Simulation summary

GaLa₃(111) surface (Pm3̄m) by r2SCAN -> surface energy σ 0.76 J/m2
HgAuPd₂(331) surface (Fm3̄m) by RPBE -> surface energy σ 0.76 J/m2
Pt₄NaS₈(0001) surface (R3̄m) by r2SCAN+rVV10 -> surface energy σ 0.23 J/m2
BaRb₄I₆(011̄2) surface (R3̄c) by r2SCAN+rVV10 -> surface energy σ 0.20 J/m2
Hg2ZnTe3 (Cc), (101) surface by r2SCAN -> surface energy σ 0.20 J/m2
Ti2Sn (P-62m), (10-11) surface by r2SCAN -> surface energy σ 1.34 J/m2
SrSc₂O₄ (strontium scandate) (Pnma), (001)-oriented surface by r2SCAN -> surface energy σ 1.22 J/m2
Na₁₅Ge₄(310) surface (I4̄3d) by r2SCAN -> surface energy σ 0.36 J/m2
Ti₈O₁₃(213̄4) surface (R3̄) by r2SCAN+rVV10 -> surface energy σ 1.06 J/m2
Hf4AlN2 (Cmcm), (001) surface by PBEsol -> surface energy σ 2.11 J/m2
Nd5Ge3C (P63/mcm), (20-21) surface by r2SCAN -> surface energy σ 0.95 J/m2
ordered Cu₂Cd₀.₅Zn₀.₅SnS₄(110) surface (P4̄2m) by r2SCAN -> surface energy σ 0.51 J/m2
GeSb₄Se₇(101̄3) surface (P3̄m1) by r2SCAN+rVV10 -> surface energy σ 0.35 J/m2
CaTa4O11 (P6322), (21-30) surface by r2SCAN -> surface energy σ 1.26 J/m2
Cd₁₁Ba(100) surface (I4₁/amd) by r2SCAN -> surface energy σ 0.72 J/m2
Cs₂AsCl₅(101) surface (I4mm) by r2SCAN+rVV10 -> surface energy σ 0.15 J/m2